formula, space group, functional, net moment [μB per atom]
GaCdPS, Pca2₁, r²SCAN, 0.00